Computed values

Within r2SCAN, hexagonal Nb-Co-Ru compound NbCoRu (P63/mmc, no. 194) is found to have a ρλ along the worst axis of 13.0 ×10⁻¹⁶ Ω m².